Computed values

r2SCAN with spin–orbit coupling run on In2ThBr6 (C2/c) finished: valence spin splitting = 0.00 meV, valence spin splitting coefficient α = 0.00 eV Å, conduction spin splitting = 0.00 meV, conduction spin splitting coefficient α = 0.00 eV Å
r2SCAN with spin–orbit coupling run on Cd3Te2S (P3m1) finished: valence spin splitting = 0.00 meV, conduction spin splitting = 0.00 meV, conduction spin splitting coefficient α = 0.34 eV Å
r2SCAN with spin–orbit coupling run on Ca3SeO6 (P21/c) finished: valence spin splitting = 0.00 meV, valence spin splitting coefficient α = 0.00 eV Å, conduction spin splitting = 0.00 meV, conduction spin splitting coefficient α = 0.00 eV Å
r2SCAN with spin–orbit coupling run on Na2Sc2HfSe6 (C2/m) finished: valence spin splitting = 0.00 meV, valence spin splitting coefficient α = 0.00 eV Å, conduction spin splitting = 0.00 meV, conduction spin splitting coefficient α = 0.00 eV Å
r2SCAN with spin–orbit coupling run on vanadium(V) oxyfluoride (VOF3) (P1) finished: valence spin splitting = 0.00 meV, conduction spin splitting = 0.00 meV
r2SCAN with spin–orbit coupling run on Zn2(SO3)(SO4) (P-1) finished: valence spin splitting = 0.00 meV, valence spin splitting coefficient α = 0.00 eV Å, conduction spin splitting = 0.00 meV, conduction spin splitting coefficient α = 0.00 eV Å
r2SCAN with spin–orbit coupling run on Ag2MgGeS4 (Pmn21) finished: valence spin splitting = 0.00 meV, valence spin splitting coefficient α = 0.08 eV Å, conduction spin splitting = 0.00 meV
r2SCAN with spin–orbit coupling run on Ca6Cu3N5 (P42mc) finished: valence spin splitting = 0.00 meV, conduction spin splitting = 0.00 meV
r2SCAN with spin–orbit coupling run on YbTaF7 (P21/m) finished: valence spin splitting = 0.00 meV, valence spin splitting coefficient α = 0.00 eV Å, conduction spin splitting = 0.00 meV, conduction spin splitting coefficient α = 0.00 eV Å
r2SCAN with spin–orbit coupling run on thallium(I) chloride (TlCl) (Cmcm) finished: valence spin splitting = 0.00 meV, valence spin splitting coefficient α = 0.00 eV Å, conduction spin splitting = 0.00 meV, conduction spin splitting coefficient α = 0.00 eV Å
r2SCAN with spin–orbit coupling run on K2CaSi4O10 (P-1) finished: valence spin splitting = 0.00 meV, valence spin splitting coefficient α = 0.00 eV Å, conduction spin splitting = 0.00 meV, conduction spin splitting coefficient α = 0.00 eV Å
r2SCAN with spin–orbit coupling run on CsRbMoO4 (P21/m) finished: valence spin splitting = 0.00 meV, valence spin splitting coefficient α = 0.00 eV Å, conduction spin splitting = 0.00 meV, conduction spin splitting coefficient α = 0.00 eV Å
r2SCAN with spin–orbit coupling run on Rb2TiSe3 (Cmcm) finished: valence spin splitting = 0.00 meV, valence spin splitting coefficient α = 0.00 eV Å, conduction spin splitting = 0.00 meV, conduction spin splitting coefficient α = 0.00 eV Å
r2SCAN with spin–orbit coupling run on C7H6ClNO3S (P21/c) finished: valence spin splitting = 0.00 meV, valence spin splitting coefficient α = 0.00 eV Å, conduction spin splitting = 0.00 meV, conduction spin splitting coefficient α = 0.00 eV Å
r2SCAN with spin–orbit coupling run on LaAu3Sc4O12 (Im-3) finished: valence spin splitting = 0.00 meV, valence spin splitting coefficient α = 0.00 eV Å, conduction split off energy = 0.015 eV, conduction spin splitting = 0.00 meV, conduction spin splitting coefficient α = 0.00 eV Å
r2SCAN with spin–orbit coupling run on germanium diiodide (GeI2) (P63mc) finished: valence spin splitting = 8 meV, conduction spin splitting = 0.00 meV
r2SCAN with spin–orbit coupling run on TlBiCdCl6 (P-31c) finished: valence spin splitting = 0.00 meV, valence spin splitting coefficient α = 0.00 eV Å, conduction spin splitting = 0.00 meV, conduction spin splitting coefficient α = 0.00 eV Å
r2SCAN with spin–orbit coupling run on C10H10BrClN2OS (P-1) finished: valence spin splitting = 0.00 meV, valence spin splitting coefficient α = 0.00 eV Å, conduction spin splitting = 0.00 meV, conduction spin splitting coefficient α = 0.00 eV Å
r2SCAN with spin–orbit coupling run on half-Heusler niobium iron antimonide finished: valence spin splitting = 0.00 meV, conduction spin splitting = 0.00 meV
r2SCAN with spin–orbit coupling run on CaLa2PdO6 (P21/c) finished: valence spin splitting = 0.00 meV, valence spin splitting coefficient α = 0.00 eV Å, conduction spin splitting = 0.00 meV, conduction spin splitting coefficient α = 0.00 eV Å
r2SCAN with spin–orbit coupling run on PbPtTeO6 (P-31c) finished: valence spin splitting = 0.00 meV, valence spin splitting coefficient α = 0.00 eV Å, conduction spin splitting = 0.00 meV, conduction spin splitting coefficient α = 0.00 eV Å
r2SCAN with spin–orbit coupling run on Rb2CoH5 (P4/mmm) finished: valence spin splitting = 0.00 meV, valence spin splitting coefficient α = 0.00 eV Å, conduction spin splitting = 0.00 meV, conduction spin splitting coefficient α = 0.00 eV Å
r2SCAN with spin–orbit coupling run on Au2B2SeS3 (C2) finished: valence spin splitting = 190 meV, conduction spin splitting = 10 meV, conduction spin splitting coefficient α = 0.38 eV Å
r2SCAN with spin–orbit coupling run on C6H14N8O4 (P21/c) finished: valence spin splitting = 0.00 meV, valence spin splitting coefficient α = 0.00 eV Å, conduction spin splitting = 0.00 meV, conduction spin splitting coefficient α = 0.00 eV Å